Simulation summary

| Formula | Space group | System | Theory | Modulus of elasticity in shear [GPa] | Young's modulus of elasticity [GPa] |
|---|---|---|---|---|---|
| tetragonal NdRu2P2 | I4/mmm | - | DFT (r2SCAN) | 65 | 158 |
| hexagonal LuMgTl | P-62m | - | DFT (r2SCAN) | 47 | 112 |
| BaRuSn4 | I4/mcm | - | DFT (r2SCAN) | 29 | 74 |
| orthorhombic Na2MgCl4 | Pbam | - | DFT (PBE) | 12 | 31 |
| cubic RuPtBe2 | Fm-3m | - | DFT (r2SCAN) | 115 | 298 |
| orthorhombic CeRh4In3 | Cmmm | - | DFT (PBE) | 21 | 60 |
| monoclinic SrCo3(P2O7)2 | P2_1/c | - | r2SCAN+U | 49 | 127 |
| LaLuSe3 | Cmcm | - | DFT (r2SCAN) | 33 | 85 |
| orthorhombic CaIrIn | Pnma | - | DFT (r2SCAN) | 30 | 82 |
| monoclinic NaGdHg2O4 | C2/c | - | DFT (r2SCAN) | 17 | 46 |
| rutile-type PdF2 | P4_2/mnm | - | DFT (r2SCAN) | 19.2 | 54 |
| orthorhombic NaCaAs | Pnma | - | r2SCAN+rVV10 | 29 | 71 |
| tetragonal TmIrPtSi2 | P4/nmm | - | DFT (PBE) | 69 | 182 |
| hexagonal IrNb3S6 | P6_322 | - | DFT (r2SCAN) | 81 | 196 |
| hexagonal ZrBeP | P6_3/mmc | spin polarization neglected | DFT (r2SCAN) | 91 | 227 |
| ramsdellite MnO2 | - | - | DFT (r2SCAN) | 87 | 220 |